Calculated properties

Crystal; Space group; Method; Result
Br₄Cl₃Cs₃Pb₂; Imm2; r2SCAN+rVV10; "c-axis hole mass mh,c 0.21 m0; hole effective mass along [100] 0.27 m0"
C₁₂H₁₃ClN₂O₃; P2₁; r2SCAN+rVV10; "hole effective mass at 6 degrees from the direction perpendicular to the ab plane 5.7 m0; effective mass of holes at 6° to the a-axis 20 m0"
CuMgTe₃Y; P2₁/m; r2SCAN+rVV10; "effective hole mass parallel to b 0.15 m0; hole effective mass along [100] 1.6 m0; effective mass of holes along c* 2.3 m0"
C6H8N10; P21/c; r2SCAN+rVV10; "c-axis hole mass mh,c 2.9 m0; effective hole mass parallel to b 6.1 m0; mh* (⊥ bc plane) 16 m0"
In₂NiO₆Ti; R3; r2SCAN+U; "ab-plane hole mass 4.3 m0; c-axis hole mass mh,c 5.7 m0"
O₄Pb₃; Pbam; r2SCAN; "hole effective mass along [100] 0.45 m0; c-axis hole mass mh,c 0.53 m0; effective hole mass parallel to b 0.91 m0"
BiGaAlSe4; P4/nnc; r2SCAN+rVV10; "ab-plane hole mass 1.3 m0; c-axis hole mass mh,c 5.0 m0"
Gd₃NbO₇; P-1; r2SCAN; "hole mass mh at 10° off the b-axis 1.9 m0; effective mass of holes at 10° to the c-axis 7.4 m0; effective mass of holes at 8° to the bc-plane normal 13 m0"
La₂MgO₆Pd; P2₁/c; r2SCAN; "effective hole mass parallel to b 2.7 m0; effective mass of holes at 4° to the bc-plane normal 3.5 m0; effective mass of holes at 4° to the c-axis 4.4 m0"
BaRuSbO6; P312; r2SCAN; "ab-plane hole mass 7.3 m0; c-axis hole mass mh,c 18 m0"
O₁₄P₂Pb₂Te₂Zn₃; P2₁/c; r2SCAN; "m*h (28° off [101]) 1.8 m0; effective hole mass parallel to b 2.3 m0; m*h (24° off [10−1]) 8.2 m0"
Cl₅O₆Si₂Sm₃; C2/m; r2SCAN; "effective hole mass parallel to b 4.4 m0; effective mass of holes at 3° to the c-axis 4.7 m0; effective mass of holes at 3° to the bc-plane normal 18 m0"